HSE06 run on TiTa2Si2 (space group #127), (100) slab, 9.9 Å slab (remark: doubtful: it includes the strain energy of another functional's geometry) finished: surface energy γ = 3.1 J m⁻²
LDA run on K2MgCoH6 (space group #164), (11-20) slab, 11.5 Å slab (remark: doubtful: it includes the strain energy of another functional's geometry) finished: surface energy γ = 0.3 J m⁻²
HSE06 run on LaFe (space group #166), (11-20) slab, 7.9 Å slab (remark: doubtful: it includes the strain energy of another functional's geometry) finished: surface energy γ = 0.9 J m⁻²
r2SCAN+rVV10 run on Zr2Co2Al (space group Immm), (010) surface, 10.4 Å film finished: surface energy γ = 2.4 J m⁻²
PBEsol run on VRh5 (space group Cmmm), (010) surface, 5.6 Å film finished: surface energy γ = 2.5 J m⁻²
LDA run on Y8Ti (space group #139), (100) slab, 10.4 Å slab (remark: doubtful: it includes the strain energy of another functional's geometry) finished: surface energy γ = 1.2 J m⁻²
vdW-DF-cx run on pyrite PdSe2, (010) slab, 6.0 Å slab (remark: doubtful: it includes the strain energy of another functional's geometry) finished: surface energy γ = 0.5 J m⁻²
PET-MAD-S 1.6 (machine-learned potential) run on Zr3TaSi2 (space group #42), (110) slab, 6.8 Å slab finished: surface energy γ = 2.3 J m⁻²
BEEF-vdW run on La3Ni3Ge2 (space group #63), (010) slab, 10.3 Å slab (remark: doubtful: it includes the strain energy of another functional's geometry) finished: surface energy γ = 0.9 J m⁻²
MACE-MPA-0 (machine-learned potential) run on CuGaSTe (space group #9), (010) slab, 12.0 Å slab finished: surface energy γ = 0.3 J m⁻²
r2SCAN run on IrCo2 (space group #187), (11-20) slab, 3.9 Å slab (remark: not the ground state; doubtful) finished: surface energy γ = 2.6 J m⁻²
MACE-MPA-0 (machine-learned potential) run on Ca3YHf2As6 (space group C2/m), (010) surface, 5.9 Å film finished: surface energy γ = 1.0 J m⁻²